With LDA on r2SCAN+rVV10 geometries, we obtain for an unsupported (001) nanosheet comprising 3 cationic layers of m-ZrO$_{2}$ (P21/c) (zero adsorbate coverage) (remark: not checked against measurements; it may have no barrier to the lower form; only metastable) a surface energy (mean of both faces) of 1.98 J/m², an energy relative to the bulk monoclinic (P21/c) phase of 1107.8 meV per cation and a magnitude of the difference between its faces' vacuum levels of 0.23 eV.

Calculations on an unsupported (110) nanosheet comprising 8 cationic layers of m-Hf$_{0.5}$Zr$_{0.5}$O$_{2}$ (P21/c) (Hf and Zr ordered on alternate planes, bare slab biaxially strained by -3%) with HSE06 on r2SCAN+rVV10 geometries (remark: not checked against measurements) yield a surface energy (mean of both faces, relative to the equally strained crystal) of 1.58 J/m², an energy relative to the bulk monoclinic (P21/c) phase without strain of 523.2 meV per cation, an energy of the equally strained crystal that it was cut from relative to the bulk monoclinic (P21/c) phase without strain of 79.5 meV per cation and a magnitude of the difference between its faces' vacuum levels of 0.04 eV.

With LDA on r2SCAN+rVV10 geometries, we obtain for an unsupported (111) nanosheet comprising 3 cationic layers of m-HfO$_{2}$ (P21/c) (2 F in place of one O, substitution density 4 per 49 Å² on each surface) (remark: not checked against measurements) a surface energy (mean of both faces, relative to the crystal and free HF and H2O at 0 K) of -0.81 J/m², an energy relative to the bulk monoclinic (P21/c) phase and free HF and H2O at 0 K of -406.8 meV per cation, an energy change from the bare film (per O replaced by 2 F, taking up HF and giving off H2O, negative if favorable) of -1.843 eV and a magnitude of the difference between its faces' vacuum levels of 0.00 eV.